Computed values

[TASK] O-vacancy defect with NH added, near the a-La2O3/a-SiO2 heterointerface, 1.8 Å deep in a-La2O3, measured from interface 1 (remark: one site in one model; a metastable level in HSE06; the glass itself may hold the carrier; the passivant doesn't stay bonded at the defect; includes a wider rearrangement of the stack; an unsure charge correction; the same calculation in HSE06 missed its lab check): transition level above valence band of amorphous La2O3 (+5/+4) = 0.35 eV